Computed values

* ZrPbO₄ [I4₁/a]: harmonic phonons in HSE06 (as a correction to r2SCAN's) HSE06 hybrid-functional frequency of the top Gamma-point mode excluding the LO shift 684 cm^-1, wavenumber of the largest imaginary mode at the HSE06 level (written as negative, 0 if absent) -25 cm^-1, lowest ω_opt(Γ) from HSE06 (< 0 if imaginary) 35 cm^-1, phonon ω_min over cell-doubling q (HSE06, < 0 if imaginary) -25 cm^-1, highest HSE06 phonon frequency 707 cm^-1